First-principles data

Within LAK, Nb₅TaC₃ (Cm) is found to have a density of states within about 0.4 eV of the Fermi level of 0.400 states/eV per atom.

Within HSE, Mo₂HfTaP₄ (Amm2) is found to have a calculated band gap of 0.00 eV.

GeSSe (I2₁2₁2₁) was studied in GGA-PBEsol, where its volume equals 25.1 Å³/atom.

PbSi₆C₇ (R3m) was studied in GGA-PBEsol, where its shear modulus (Hill average) equals 149.3 GPa, its Young's modulus (Hill average) equals 357.4 GPa, its elastic constant C11 equals 419.2 GPa, its elastic constant C12 equals 102.3 GPa, its elastic constant C13 equals 60.43 GPa and its elastic constant C33 equals 484.6 GPa.

In4Bi3P (P-43m) was studied in PET-OMAD-S (machine-learned potential), where its shear modulus (Hill average) equals 13.72 GPa, its Young's modulus (Hill average) equals 36.99 GPa, its highest zone-centre vibration of the computed cell equals 267.3 cm⁻¹, its energy of mixing from InP and InBi in the F-43m structure equals 42.05 meV/atom, its Poisson's ratio (Hill average) equals 0.348 and its longitudinal speed of sound in a polycrystal equals 2.954 km/s.

Hg4S2SeTe (Cm) was studied in GGA-PBEsol, where its formation energy equals -0.16 eV/atom.

Within WC, MgVPd2 (P4/mmm) is found to have a density of states within about 0.2 eV of the Fermi level of 0.747 states/eV per atom.

Within rVV10, WOBr₃ (C2/m) (ε_[100] = +1%, uniaxial) (remark: without LO-TO splitting) is found to have a highest zone-center phonon frequency of 541 cm-1.